When Hg3ZnS4 (I-42m) is calculated with r²SCAN+D3(BJ)+SOC, the formation energy is -0.5 eV/atom. When Ga₄SiO₈ (C2/m) ((001) biaxial strain, ε = +4.5%) is calculated with DFT-PBEsol, the volume is 11 Å³/atom. We ran DFT-PBEsol on K₂PdS₂ (Cmc2₁) and found that its shear modulus (Hill average) is 14.43 GPa, its Young's modulus (Hill average) is 38.20 GPa, its Poisson's ratio (Hill average) is 0.324, its longitudinal speed of sound in a polycrystal is 4.036 km/s and its transverse speed of sound in a polycrystal is 2.059 km/s. When CaAg₂Se₂ (P3̄m1) is calculated with DFT-HSE06, the calculated band gap is 1.5 eV. When BeSe (P4/nmm) (-0.5% axial strain in the [100] direction) is calculated with PET-OMAD-S+D3(BJ) (machine-learned potential), the energy relative to the unstrained cell is 0.177 meV/atom and the uniaxial stress, positive in tension is -0.679 GPa. We ran DFT-PBEsol on ScCoFeGe₂ (F222) and found that its density of states within about 0.4 eV of the Fermi level is 0.789 states/eV per atom. We ran DFT-PBEsol on GaB₂P₃ (P3m1) and found that its elastic constant C44 is 78.93 GPa, its Poisson's ratio (Hill average) is 0.213, its Vickers hardness (empirical estimate) is 13.28 GPa, its longitudinal speed of sound in a polycrystal is 8.175 km/s, its transverse speed of sound in a polycrystal is 4.937 km/s and its elastic Debye temperature is 672.1 K. We ran optB86b-vdW on YRu₂GeSi (I4mm) and found that its lowest optical phonon at the zone centre (negative if imaginary) is 127.0 cm⁻¹.